{"compound": "diamond cubic Si", "space_group": "Fd-3m", "system": "interstitial C next to interstitial H, charge +1, Cs symmetry, local vibrational mode: the 4th highest of 7", "method": "r²SCAN", "proportion of the vibrational mode's kinetic energy localised on the carbon of the defect": 0.63, "fractional contribution to the mode kinetic energy from a Si neighbour 1.80 Å away from the C of the defect": 0.28, "proportion of the vibrational mode's kinetic energy localised on the hydrogen of the defect": 0.08, "vibration angle of the defect's C atom from a ⟨100⟩ direction [degrees]": 9}